First-principles data

Al3Hf2 in Fdd2
functional: r2SCAN+rVV10
formation energy per atom: -0.48 eV atom⁻¹